Computed values

Within GGA-PBEsol, a (110) slab of cesium silver rhodium fluoride (Cs$_2$AgRhF$_6$) (Fm$\bar{3}$m) (thickness t = 12.4 Å) is found to have a surface energy of 0.38 J/m2.

Within HSE, a (010) slab of HfNb$_2$Sn intermetallic (P2$_1$/m) (thickness t = 5.4 Å) (remark: doubtful: it includes the strain energy of another functional's geometry) is found to have a surface energy of 2.12 J/m2.

Within GGA-PBEsol, a Hf$_6$CN$_2$(11$\bar{2}$0) slab (P$\bar{3}$1m) (thickness t = 11.1 Å) is found to have a surface energy of 2.69 J/m2.

A (111) slab of titanium indium oxide (Ti$_6$In$_2$O) (Fm$\bar{3}$m) (thickness t = 19.1 Å) was studied in HISS (remark: doubtful: it includes the strain energy of another functional's geometry), where its surface energy equals 2.26 J/m2.

A (001) slab of NiTi intermetallic (Pnma) (thickness t = 10.1 Å) was studied in r²SCAN, where its surface energy equals 2.28 J/m2.

The (110) surface of ZrAu (P4/mmm) (10.7 Å film) was studied in DFT-LDA (remark: doubtful: it includes the strain energy of another functional's geometry), where its surface energy equals 1.69 J/m2.

A (100) slab of cobalt palladium silicide (Co$_2$PdSi$_2$) (P4/mbm) (thickness t = 6.6 Å) was studied in WC (remark: doubtful: it includes the strain energy of another functional's geometry), where its surface energy equals 2.48 J/m2.

The (100) surface of V3C (Pmmn) (10.4 Å film) was studied in HSE (remark: doubtful: it includes the strain energy of another functional's geometry), where its surface energy equals 3.02 J/m2.